First-principles data

We ran GGA-PBE on potassium cadmium arsenide (KCd₄As₃) [R3̄m] and found that its magnetic moment per atom is 0.00 μB per atom.
When NH₄SnN₂I₃ [R3m] (start: HSE06) is calculated with GW (G0W0@HSE06), the theoretical bandgap is 3.62 eV.